DFT results

- Ir grown on Ir(111) by thermal ALD from consecutive (EtCp)Ir(CO)2, NH₃ and H₂ pulses, doses: 10 Pa for 2 s then 100 Pa for 10 s then 100 Pa for 10 s, with 5 s purges: a mean-field microkinetic model on RPBE//rev-vdW-DF2 (worse than guessing on published processes) (remark: this model missed its lab check; the precursor already loosens a ligand as it lands; the model has no sink for the precursor's carbon, so any that stays limits growth; no growth of Ir; that may be false, as this functional puts deposition too far uphill) net Ir growth per cycle (100 °C) 0.00 atoms/nm², net Ir growth per cycle (200 °C) 0.00 atoms/nm²